According to anisotropic Eliashberg theory in PBEsol, BaCuSi (P63/mmc) has a superconducting temperature by anisotropic Eliashberg theory of 1.3 K.